DFT results

MS2 predicts that ZnAl4As4S (R3m) (-3.6% biaxial strain in the (0001) plane) has a m_h* (harmonic average over directions) of 0.368 m_0.